Calculated properties

## ScInAl2N4 (P3m1), -3% biaxial strain in the (10-10) plane
r2SCAN results
energy relative to the unstrained cell: 21.58 meV/atom
mean in-plane stress, positive in tension: -9.165 GPa

## SnSi₂ (P3m1), (0001)-plane biaxial strain: -3.6%, cell clamped out of plane
CHGNet 0.3.0 (machine-learned potential) results
remark: doubtful: it relaxed to a cell whose proportions differ from the given one's by over 8%
energy relative to the unstrained cell: 22.61 meV/atom
mean in-plane stress, positive in tension: -4.503 GPa

## ordered Sn₀.₂Ge₀.₄Si₀.₄ (Cm), (100)-plane biaxial strain: -3%, cell clamped out of plane
PBEsol results
remark: doubtful
energy relative to the unstrained cell: 25.63 meV/atom

## RuCo₄Ni₂ (Cm), (010)-plane biaxial strain: +1.6%, cell clamped out of plane
PBEsol results
remark: doubtful
energy relative to the unstrained cell: 8.194 meV/atom

## Cd₂ZnSe₃ (I4̄m2), (001)-plane biaxial strain: +3%, cell clamped out of plane
Stillinger-Weber (force field) results
energy relative to the unstrained cell: 18.90 meV/atom
mean in-plane stress, positive in tension: 3.697 GPa

## ordered Ta₀.₅Nb₀.₅N (P6̄m2), biaxially strained by +3% in the (112̄0) plane
PET-MAD-S 1.6 (machine-learned potential) results
energy relative to the unstrained cell: 30.17 meV/atom
mean in-plane stress, positive in tension: 14.94 GPa

## FeNiB₂ (Amm2), +2% [010] uniaxial strain, lateral dimensions fixed
MACE-MPA-0 (machine-learned potential) results
energy relative to the unstrained cell: 2.949 meV/atom
uniaxial stress, positive in tension: 5.795 GPa

## cubic BaZrO₃, +2.25% strain applied along the [001] axis
PBE results
energy relative to the unstrained cell: 5.507 meV/atom
uniaxial stress, positive in tension: 5.176 GPa